Formula, Space group, Case, Theory, Remark, Result
gas-phase negative ion formation via e⁻ + HfFCl → HfF⁻ + Cl, -, -, PBE0-D3(BJ)//ωB97X-D3(BJ), not checked against measurements, reaction threshold energy from thermochemistry at 0 K 4.83 eV
perovskite phase of SrTiO3, -, "(111) film at +3% biaxial strain, space group Cc, pseudocubic axes a ≤ b ≤ c", PBEsol on r2SCAN+rVV10 geometries, this method missed its lab check, electronic dielectric constant along a 5.68; ion-clamped dielectric constant along b 5.81; cc component of the high-frequency dielectric tensor ε∞ 5.83
a-In–Ga–Zn–O with cation ratio In:Ga:Zn = 2:2:1, -, "O atom (bonded to 1 In, 1 Ga and 2 Zn at 1.87 to 2.47 Å), defect-free, melt-quenched sample 4", LAK on r2SCAN geometries, such values missed their lab check; a learned potential made the glass, nuclear quadrupole coupling constant C_Q of ¹⁷O 3.67 MHz
gaseous ReO2F3, -, name: trifluorodioxorhenium, binary-encounter-Bethe (BEB) theory on Hartree-Fock orbitals with an ωB97M-V threshold, not checked against measurements; Hartree-Fock's electronic state may differ from DFT's, electron-impact ionisation rate coefficient for Maxwellian electrons at kT = 2 eV 1.5e-17 m³/s; electron-impact ionisation rate coefficient for Maxwellian electrons at kT = 3 eV 2.6e-16 m³/s; electron-impact ionisation rate coefficient for Maxwellian electrons at kT = 5 eV 3.4e-15 m³/s; electron-impact ionisation rate coefficient for Maxwellian electrons at kT = 10 eV 3e-14 m³/s
OH-terminated amorphous TiO2 (4.1 OH nm⁻²), -, "reaction O-H* + HfCl4 → O-HfCl3* + HCl at a full inhibitor layer of trimethoxy(propyl)silane (bound by Si(nPr)(OMe)3 + H* → SiC5H13O2* + CH4O; 2.0 per nm²), less one molecule per cell,, 1.46 nm² periodic slab, gas held at 10 Pa", transition-state theory on optB88-vdW//r2SCAN+rVV10, not checked against measurements; one patch of a glass that a learned potential made; with estimated vibrations, "kB T² d ln k_des/dT for the gaseous product at 250 °C 0.54 eV; lg(k_des/s⁻¹) for gaseous product desorption, T = 250 °C 10.6"
Al2O3 (amorphous) between the (110) faces of two molybdenum electrodes, -, model's only Mo atom bonded to nine Mo and two O in the electrode in a stack, PBEsol on r2SCAN geometries, "atoms' shifts narrowly missed their lab check; one small model of the interface; the stack has a lower, rebuilt form", "Mo 3d XPS chemical shift in the initial-state picture, measured from the mean line position inside the electrode 0.17 eV"
MoF6 adsorbed on bare Ru(0001), -, "coverage 0.99 per nm², intact", r2SCAN+rVV10, "at best metastable, as a reacted form is lower in r2SCAN+rVV10", d_min(Mo_ads-Ru_surf) 2.47 Å; d_min(F_ads-Ru_surf) 2.12 Å; largest Δd(Mo-F) on adsorption 0.267 Å
one Au atom on free-standing pristine monolayer 1H-MoSe2, -, "where it lands, in a periodic sheet of 81 atoms", r2SCAN+rVV10, -, HOMO energy referenced to vacuum at the atom-bearing face -5.10 eV; ε_LUMO relative to E_vac on the atom's side -4.59 eV
the gas-phase dissociation Mo(EtCp) → Mo + EtCp, -, -, PBE0-D3(BJ)//ωB97X-D3(BJ), not checked against measurements, BDE at 0 K 2.11 eV
"SiClF3 adsorbed on the TiSi2 (131) facet terminated by silicon and titanium (C54 structure, a axis shortest, c axis longest)", -, -, detailed balance with unit sticking on r2SCAN+rVV10//rev-vdW-DF2, the same calculation in rev-vdW-DF2 missed its lab check on binding energies, log10 of the rate constant for desorption in s⁻¹ at 200 °C 9.0; log10 of the rate constant for desorption in s⁻¹ at 300 °C 10.2; log10 of the rate constant for desorption in s⁻¹ at 400 °C 10.9
hexagonal lanthanum oxide, -, "Sr at the La position, ground-state structure at each charge state q", HSE06, not checked against measurements, "ΔEf (q = -1, EF = E_VBM) at a hydrostatic volume change ΔV/V0 = -1.5% 22 meV; ΔEf (q = -1, EF = E_VBM) at a hydrostatic volume change ΔV/V0 = +1.5% -27 meV; E_form(ε_biax = -2%) − E_form(ε_biax = 0), (001) plane, q = -1, EF = EV 23 meV; E_form(ε_biax = +2%) − E_form(ε_biax = 0), (001) plane, q = -1, EF = EV -168 meV; change in defect formation energy at -1% strain under uniaxial stress along [100], charge state -1, Fermi level at the VBM -28 meV; change in defect formation energy at +1% strain under uniaxial stress along [100], charge state -1, Fermi level at the VBM -23 meV"
Si2H6 on clean Si0.5Ge0.5(100)-p(2×2) with buckled dimers, -, "intact molecule, surface coverage 0.82 nm^-2", rev-vdW-DF2//r2SCAN+rVV10, "the same calculation in r2SCAN+rVV10 missed its lab check; one random arrangement of the alloy; at best metastable, as a reacted form is lower in r2SCAN+rVV10", ΔE_ads (negative means binding) -0.54 eV
gallium arsenide, -, "defect pair of O at the As position and a Ga monovacancy, ground-state structure at each charge state q", HSE06, -, "relaxation volume in charge state -1 with the Fermi level at the valence band maximum -29.8 Å^3; relaxation volume in charge state -1 with the Fermi level at the conduction band minimum -48.7 Å^3; minimum dE_f/dε over defect orientations for biaxial tensile strain in the (001) plane, q = -1, EF at the VBM 127 meV/%; largest (most positive) strain derivative of the formation energy among defect orientations, (001) biaxial tension, charge state -1, Fermi level at the valence band maximum 168 meV/%; minimum ∂E_form/∂ε over orientations, uniaxial tension along [110] with lateral relaxation, charge state -1, Fermi level at Ev 30 meV/%; formation energy change per unit tensile strain under [110] uniaxial stress, highest value over orientations, q = -1, EF at the valence band maximum 134 meV/%"
the reaction H2O* + O* → 2 OH* on Si-terminated IrSi(011) (axes b < a < c), -, -, harmonic transition-state theory on optB88-vdW//rev-vdW-DF2, the same calculation in rev-vdW-DF2 missed its lab check on barriers, "log10 of the forward rate coefficient in s⁻¹ per surface site at 200 °C, for unit coverages of the reactants 13.0; log10 of the forward rate coefficient in s⁻¹ per surface site at 300 °C, for unit coverages of the reactants 13.1; log10 of the forward rate coefficient in s⁻¹ per surface site at 400 °C, for unit coverages of the reactants 13.1; 300 °C reverse rate constant per site at unit coverages, log10(k/s⁻¹) -4.7"
sinoite (disilicon dinitride oxide), -, Rh at the Si position, HSE06, -, "shortest Rh–O separation, defect charge +1 1.79 Å; Rh displacement from the ideal lattice site, charge state +1 0.20 Å; shortest Rh–O separation, defect charge 0 1.88 Å; Rh displacement from the ideal lattice site, charge state 0 0.27 Å; shortest Rh–O separation, defect charge -1 1.96 Å; Rh displacement from the ideal lattice site, charge state -1 0.40 Å"
BH2F adsorbed on the Ir(211) surface, -, -, optB88-vdW//rev-vdW-DF2, "the same calculation in rev-vdW-DF2 missed its lab check; a bond is so stretched that an adsorbate may be little more than its pieces; some starts fell apart, so it may be short-lived", "binding energy to the surface (negative if bound) -1.20 eV; energy of formation from BH3(g), HF(g) and H2(g) -2.66 eV"
gaseous ZrF4(NH3)⁺, -, "doublet, in loosely held pieces, cation of: amminetetrafluorozirconium", ωB97X-D3(BJ), -, Hirshfeld charge of the zirconium atom 1.13 e; Hirshfeld atomic charge of each F -0.23 e; Hirshfeld spin density on Zr 0.00; Hirshfeld ρs per F atom 0.00
amorphous SiO2 with 4.1 OH per nm², -, "inhibitor layer of 1,2,4-triazole (bound by triazole + OH* → C2H2N3* + H2O), 1.45 nm² cell", rev-vdW-DF2//r2SCAN+rVV10, r2SCAN+rVV10 missed its lab check on layers' densities and losses; one patch of a glass that a learned potential made; the full layer is unfavourable at 200 °C and 100 Pa; the slab has a lower form; this layer may not form, "saturation coverage, until sites run out or further molecules gain over 0.7 eV less than the first 3.4 molecules per nm²"
aqueous-phase Si–O bond scission in the SiO2 model cluster Si(OH)2F-OSiH3 by H2O with the assistance of F⁻, -, "3 additional explicit water molecules, 1 M etchant, associative mechanism", PBE0-D3(BJ)/SMD//B3LYP-D4, "this method missed its lab check; in ωB97M-V/SMD it lies below a neighboring minimum, so is no barrier from that side; the vibrations don't confirm a saddle", G(TS2) − G(separated reactants) for H transfer at 25 °C 35.1 kJ/mol
pristine copper (111) substrate, -, "Mo atom (in C5MoO5; bonded to 5 C, and to 2 Cu of the surface) of the adsorbed product of the step Mo(CO)6 → Mo(CO)5* + CO*, areal coverage of 1.14 per square nanometer", RPBE ΔSCF on r2SCAN+rVV10 geometries, not checked against measurements; the product may have lower forms; less sure for a transition metal in a compound, Mo 3d5/2 binding energy plus the adsorbate-free surface's work function minus the 3d5/2 binding energy of Mo bonded to 6 C in gaseous molybdenum hexacarbonyl -2.13 eV
a parallel bilayer of H-MoTe2 in AbA AbA stacking, -, "at +4% biaxial strain, sites lettered from the bottom, anions in capitals", LDA, not checked against measurements, relative energy with respect to AbA BcB stacking 113.08 meV per unit cell; van der Waals gap (distance between facing atomic planes) 4.175 Å
amorphous InGaZnO4 (cooled at 270 K/ps), -, "O atom (bonded to 1 In, 1 Ga and 1 Zn; 3.84 Å from the defect) at interstitial H (charge -1; as H on metal; nearest metals Zn at 1.7 Å, In at 2.0 Å, Zn at 2.1 Å, Ga at 2.7 Å and Ga at 3.4 Å)", r2SCAN, such values missed their lab check; a learned potential made the glass; usually not the lowest form at this charge, nuclear quadrupole coupling constant C_Q of ¹⁷O -5.58 MHz; electric-field-gradient (EFG) asymmetry η 0.73
gas-phase ligand exchange Pt(CH3)2(cod) + AlCl3 → Pt(CH3)(cod)Cl + Al(CH3)Cl2, -, "cod: 1,5-cyclooctadiene", ωB97X-D3(BJ), -, ΔS of reaction at 1 bar and 298 K 23.3 J/(mol K); ΔZPVE from reactants to products -1.2 kJ/mol
tantalum hemicarbide, P-3m1, Si at the Ta position, r2SCAN, not checked against measurements, "E_sol(Si), μ_Si = E_bulk(Si), μ_Ta = E_bulk(Ta) 3.15 eV"